DFT results

| Formula | Space group | Method | Formation energy [eV/atom] |
|---|---|---|---|
| InGa$_{3}$Al$_{3}$N$_{7}$ | R3m | PET-OMAD-S (machine-learned potential) | -0.84 |
| Ge$_{2}$SSe$_{2}$Te | P3m1 | rVV10 | -0.08 |
| post-perovskite CaSnO$_{3}$ | - | DFT (r2SCAN) | -2.50 |
| BeHgS2 | I-42d | DFT (LDA) | -0.72 |